Q: What does r2SCAN give for Bi2InO4F in C2/m ((001) biaxial strain, ε = +0.8%)?
A: The photon energy at which the absorption coefficient reaches 10 μm⁻¹ is 3.770 eV, the 589 nm reflectivity is 17.64 %, the refractive index at a wavelength of 589 nm is 2.449, the optical extinction coefficient at a wavelength of 589 nm is 0.000, the refractive index at a wavelength of 193 nm is 2.434 and the optical extinction coefficient at a wavelength of 193 nm is 1.442.

Task: estimate the PBEsol result for CaNbVO6 in P-1 (P-1 order with 33% unlike pairs) (remark: doubtful: it relaxed to a cell whose proportions differ from the given one's by over 8%).
Answer: photon energy at which the absorption coefficient reaches 10 μm⁻¹ 3.217 eV, 589 nm reflectivity 16.30 %, refractive index at a wavelength of 589 nm 2.354, optical extinction coefficient at a wavelength of 589 nm 0.000, refractive index at a wavelength of 193 nm 2.082 and optical extinction coefficient at a wavelength of 193 nm 1.083

Q: What does HSE06+D3(BJ) give for Hf2SnS4Se2 in P3m1 (-0.75% biaxial strain in the (0001) plane)?
A: The photon energy at which the absorption coefficient reaches 10 μm⁻¹ is 2.525 eV, the 589 nm reflectivity is 28.57 %, the refractive index at a wavelength of 589 nm is 3.296, the optical extinction coefficient at a wavelength of 589 nm is 0.027, the refractive index at a wavelength of 193 nm is 2.547 and the optical extinction coefficient at a wavelength of 193 nm is 1.678.

Q: What does HSE06 give for Mo3WSe12 in Cm?
A: The photon energy at which the absorption coefficient reaches 10 μm⁻¹ is 1.398 eV, the 589 nm reflectivity is 44.39 %, the refractive index at a wavelength of 589 nm is 4.069, the optical extinction coefficient at a wavelength of 589 nm is 1.890, the refractive index at a wavelength of 193 nm is 1.350 and the optical extinction coefficient at a wavelength of 193 nm is 1.547.

Task: estimate the r2SCAN-L result for SrGe3Te4 in Pm.
Answer: photon energy at which the absorption coefficient reaches 10 μm⁻¹ 1.160 eV, 589 nm reflectivity 46.73 %, refractive index at a wavelength of 589 nm 4.175, optical extinction coefficient at a wavelength of 589 nm 2.137, refractive index at a wavelength of 193 nm 1.116 and optical extinction coefficient at a wavelength of 193 nm 1.804

Task: estimate the DSH result for TlYbF3 in Pm-3m.
Answer: photon energy at which the absorption coefficient reaches 10 μm⁻¹ 7.396 eV, 589 nm reflectivity 5.774 %, refractive index at a wavelength of 589 nm 1.633, optical extinction coefficient at a wavelength of 589 nm 0.000, refractive index at a wavelength of 193 nm 1.878 and optical extinction coefficient at a wavelength of 193 nm 0.000

Q: What does PBEsol0 give for GaB3NPAs2 in Cm?
A: The photon energy at which the absorption coefficient reaches 10 μm⁻¹ is 3.790 eV, the 589 nm reflectivity is 26.58 %, the refractive index at a wavelength of 589 nm is 3.127, the optical extinction coefficient at a wavelength of 589 nm is 0.060, the refractive index at a wavelength of 193 nm is 3.768 and the optical extinction coefficient at a wavelength of 193 nm is 2.630.

Task: estimate the PBEsol result for stannite CZSiS in I-42m ((110) biaxial strain, ε = +0.8%).
Answer: photon energy at which the absorption coefficient reaches 10 μm⁻¹ 2.543 eV, 589 nm reflectivity 27.91 %, refractive index at a wavelength of 589 nm 3.227, optical extinction coefficient at a wavelength of 589 nm 0.194, refractive index at a wavelength of 193 nm 2.540 and optical extinction coefficient at a wavelength of 193 nm 1.852

Task: estimate the B3PW91 result for Cu2CdSiTe4 in Fmm2.
Answer: photon energy at which the absorption coefficient reaches 10 μm⁻¹ 2.336 eV, 589 nm reflectivity 31.25 %, refractive index at a wavelength of 589 nm 3.507, optical extinction coefficient at a wavelength of 589 nm 0.304, refractive index at a wavelength of 193 nm 2.165 and optical extinction coefficient at a wavelength of 193 nm 1.872

Task: estimate the PBEsol result for wolframite indium orthoniobate (uniaxial strain ∥ [010]: +1%).
Answer: photon energy at which the absorption coefficient reaches 10 μm⁻¹ 3.704 eV, 589 nm reflectivity 18.38 %, refractive index at a wavelength of 589 nm 2.501, optical extinction coefficient at a wavelength of 589 nm 0.000, refractive index at a wavelength of 193 nm 1.827 and optical extinction coefficient at a wavelength of 193 nm 1.253

Task: estimate the PBEsol result for ordered Cs0.5Na0.5IO3 in Pm.
Answer: photon energy at which the absorption coefficient reaches 10 μm⁻¹ 3.211 eV, 589 nm reflectivity 14.80 %, refractive index at a wavelength of 589 nm 2.250, optical extinction coefficient at a wavelength of 589 nm 0.000, refractive index at a wavelength of 193 nm 1.779 and optical extinction coefficient at a wavelength of 193 nm 0.872

Task: estimate the RS-DDH result for Ca4Zr3O10 in I4/mmm.
Answer: photon energy at which the absorption coefficient reaches 10 μm⁻¹ 6.578 eV, 589 nm reflectivity 9.691 %, refractive index at a wavelength of 589 nm 1.904, optical extinction coefficient at a wavelength of 589 nm 0.000, refractive index at a wavelength of 193 nm 2.520 and optical extinction coefficient at a wavelength of 193 nm 0.070